- Bi3ScSe6 (space group P21/m), neutral Bi vacancy, Bi-rich: r²SCAN+rVV10 formation energy 1.7 eV
- Cr₂MgO₄ (space group No. 63), neutral vacancy on the O sublattice (VO), O-rich: r²SCAN+U formation energy 5.4 eV
- Hf₅N₆Zr (space group No. 12), neutral vacancy on the N sublattice (VN), N-rich: DFT-r2SCAN formation energy 3.4 eV
- layered Li₂O₇Ti₃, neutral vacancy on the Ti sublattice (VTi), Ti-rich: DFT-r2SCAN formation energy 12.9 eV
- MgIrIn (space group Pmmm), neutral In vacancy, In-rich: DFT-r2SCAN formation energy 2.5 eV
- N₅Nb₄ (space group No. 87), neutral vacancy on the N sublattice (VN), N-rich: DFT-r2SCAN formation energy 2.4 eV
- cubic BaSnO3 (space group Pm-3m), neutral O vacancy, O-rich: DFT-r2SCAN formation energy 4.4 eV
- AgAlTe2 (space group I-42d), neutral Al vacancy, Al-rich: DFT-r2SCAN formation energy 3.4 eV
- HoN₂Ta (space group No. 62), neutral vacancy on the N sublattice (VN), N-rich: DFT-r2SCAN formation energy 3.5 eV
- Gd₂O₁₂W₃ (space group No. 60), neutral vacancy on the W sublattice (VW), W-rich: DFT-r2SCAN formation energy 12.6 eV
- Ca2PtN2 (space group Immm), neutral N vacancy, N-rich: DFT-r2SCAN formation energy 1.5 eV
- Nd11Ir4Tl9 (space group Cmmm), neutral Nd vacancy, Nd-rich: DFT-r2SCAN formation energy 1.5 eV